Crystal, System, Theory, Remark, Log10 of the uptake rate on Ru(0001) over that on SiO2 (150 °C)
bare Ru(0001) as against amorphous SiO2 with 4.1 × 10¹⁴ OH/cm², "initial uptake of tricarbonyl(trimethylenemethane)ruthenium after the inhibitor 1,2,4-triazole (100 Pa; a layer with a one-molecule gap in each cell wherever it stays), precursor gas at 10 Pa", transition-state theory on optB88-vdW//r²SCAN+rVV10 (no better than guessing on published processes), "r2SCAN+rVV10 missed its lab check on sticking probabilities; first steps on ideal surfaces, not a film's selectivity; one patch of a glass that a learned potential made; the reference surface relaxed to a lower form; the slab has a lower form; this approach missed its lab check on selectivity; uptake on Ru(0001) is rough", 4.6